DFT results

Compound	Symmetry	Method	Bulk modulus [GPa]
Bi4Te4SeS	P2/m, no. 10	SevenNet-0+D3(BJ) (machine-learned potential)	41